Calculations on a vanadium-for-Hf substitution in 1T-hafnium(IV) sulfide [P-3m1] with DFT-HSE06 (remark: this method missed its lab check on levels) yield an emission bandwidth at 300 K for electron capture by a center of charge 0 of 0.40 eV.

Calculations on a N-for-P substitution paired with a Ga vacancy in cubic gallium monophosphide (charge -1, spin 1, about C3v symmetry, nucleus: Ga with 4 P at 2.34 to 2.37 Å, 2.34 Å from the atom with the most spin, mean of 3 alike) with DD-PBE0 on HSE06 geometries (remark: the isotropic part lacks core polarization) yield a Fermi contact term for ⁶⁹Ga of -18.8 MHz and a ⁶⁹Ga anisotropic hyperfine parameter b (A∥ = a + 2b) of 0.91 MHz.

Calculations on a vacuum-separated Hf0.5Zr0.5O2 (001) slab containing 6 cation layers and constructed from the monoclinic structure (space group P21/c) (Hf and Zr in alternate planes, 2×1 cell, bare, doped with 1 La for Hf and 1 interstitial H per 53 Å² cell, dopants in the outermost cation layer at the face with the lower vacuum level before doping) with r2SCAN+rVV10 (remark: not checked against measurements; the k-mesh can miss a band edge) yield an ionisation energy at the face with the higher vacuum level before doping of 8.10 eV, a surface ionization energy, face with the lower undoped-film vacuum level of 7.08 eV, an EA on the side with the higher vacuum level before dopant incorporation of 3.76 eV, an electron affinity at the face with the lower vacuum level before doping of 2.74 eV and a calculated bandgap energy (counting any surface states) of 4.34 eV.

Calculations on a shorted capacitor of polar (Pca21) Hf0.5Zr0.5O2 (111) between Ru(0001) electrodes (6 cation planes thick, ordered alloy, hcp Ru strained to fit the film, abrupt single-domain model, polarization counted from cubic fluorite, with Ta in place of the metal of the electrode's first plane at its top interface, polarized toward the top interface, planes counted from the interface that the polarization points away from) with r2SCAN+rVV10 (remark: not checked against measurements; the film became distorted at an interface) yield a plane-resolved DOS at E = E_F in cation plane no. 1 of 0.092 per eV per cation, a plane-resolved DOS at E = E_F in cation plane no. 2 of 0.0054 per eV per cation, a plane-resolved DOS at E = E_F in cation plane no. 3 of 0.00030 per eV per cation, a plane-resolved DOS at E = E_F in cation plane no. 4 of 0.00032 per eV per cation, a plane-resolved DOS at E = E_F in cation plane no. 5 of 0.0078 per eV per cation and a plane-resolved DOS at E = E_F in cation plane no. 6 of 0.13 per eV per cation.

Calculations on CH3CH2I on Rh(111) with 3.0 preadsorbed CH2CHCH2 per nm² (lateral cell area: 1.01 nm²) with rev-vdW-DF2 yield a total net Bader charge summed over the adsorbate atoms of 0.11 e, an adsorbate-induced work function change of -0.40 eV and a highest harmonic vibrational frequency of the adsorbate of 3065 cm⁻¹.

Calculations on an ordered monolayer of the carboxylic acid C7H6O2 (R-COOH → RCOO* + ½ H2, R = phenyl) on bare RuAl(110) with rev-vdW-DF2 (remark: not checked against measurements; r2SCAN+rVV10's magnetism here may be an artefact; a small difference, which magnifies errors; at one density or more, a carboxylate has bent over, and binds through its carbon too; at one density or more, a ring has leant over, and binds through its carbons) yield a reaction energy per additional molecule as coverage goes from 3.19 to 3.99 nm⁻² (negative if favourable) of -1.1 eV.

With DFT (LDA), we obtain for a bilayer of ZrSSe (Se-Zr-S from the bottom) on ZrSSe (S-Zr-Se from the bottom) midway between AbC AcB and AbC BaC stacking (stacking written from the bottom layer up, anion sites capitalized) (remark: not checked against measurements) a ΔE vs. AbC AcB stacking of 14.14 meV per unit cell and a distance from the top atomic plane of the lower layer to the bottom atomic plane of the upper layer of 3.014 Å.

Calculations on the aqueous cleavage of the Si-O bond of SiF3-OSi(OH)3 (a cluster model of SiO2) by water (2 further explicit waters, in pure water, associative path) with DLPNO-CCSD(T)/CBS//B3LYP-D4 plus ωB97M-V/SMD solvation (remark: this method missed its lab check) yield a relative Gibbs energy of the pre-reactive complex (25 °C, separated reactants as zero) of 14.9 kJ mol⁻¹, a Gibbs free energy of the first transition state (Si-O bond formation) relative to the separated reactants at 25 °C of 29.6 kJ mol⁻¹, a Gibbs free energy of the first intermediate (adduct) relative to the separated reactants at 25 °C of 12.9 kJ mol⁻¹, a free energy of the hydrogen-transfer transition state TS2 with respect to the isolated reactants at 25 °C of 25.5 kJ mol⁻¹, a free energy of intermediate 2 (an adduct) with respect to the isolated reactants at 25 °C of 25.9 kJ mol⁻¹ and a ΔG(TS3, H transfer) vs. separated reactants at 25 °C of 42.2 kJ mol⁻¹.

Calculations on the gas-phase reaction WOF4(PH3) → WOF4 + PH3 with a collision-limit estimate on ωB97M-V//PBE0-D3(BJ) (remark: not checked against measurements) yield a log10 of an upper bound on the high-pressure rate constant in s⁻¹ at 200 °C of 12.2 and a log10 of an upper bound on the high-pressure rate constant in s⁻¹ at 300 °C of 12.9.

Calculations on an In atom (with a share of the trapped electrons; neighbours O at 2.18, 2.48 and 2.50 Å; nearest metal Zn at 3.24 Å; 2.26 Å from the defect) at an O vacancy holding two H (charge 0; as one H on metal and a hydroxyl; the missing O was bonded to 3 In; nearest metals In at 2.0 Å, In at 2.2 Å, In at 2.3 Å, Zn at 3.0 Å and In at 3.2 Å) in glassy InGaZnO4 with DFT-r2SCAN (remark: such values missed their lab check, which had only other elements; a learned potential made the glass; includes a lasting rearrangement of the glass) yield a ¹¹⁵In NMR quadrupolar coupling parameter C_Q of -333 MHz and a quadrupole asymmetry parameter η of 0.22.

Calculations on the reaction Al-O + H2 → Al-H + H-O of one molecule with one Al-O bond in HfAl2O5 with an amorphous structure (for one representative 1.82 Å Al–O bond, attacked Al coordinated by 5 O, leaving O by 3 Al, at 98° and 132° to the breaking bond) with rev-vdW-DF2 on r2SCAN+rVV10 geometries (remark: barely checked against measurements; a learned potential made the glass; other bonds change too; probably about 0.2 eV too low, to judge by coupled cluster on molecules; the search is unsure in glasses with a metal; the attacked bond doesn't fully break) yield a transition state energy E_TS (referenced to the free gas and pristine glass) of 2.70 eV and an activation energy relative to the molecule's lowest-energy state next to the bond of 1.43 eV.

With HISS, we obtain for Ge on Si's site next to In on Si's site in diamond cubic Si [Fd-3m] (net spin 1 μB at charge 0 and 0 μB at charge -1) a configuration-coordinate difference ΔQ between the q = 0 and q = -1 equilibrium geometries of 1.48 amu^½ Å and a peak atomic displacement for the 0/-1 charge-state pair of 0.09 Å.